Simulation summary

Within r2SCAN meta-GGA, the CaMoO6Sr2(001) surface (space group P2_1/c) is found to have a surface energy of 1.02 J/m². Within r2SCAN meta-GGA, the (331) surface of ScNi2 (space group Fd-3m) (no spin) is found to have a surface energy of 2.08 J/m².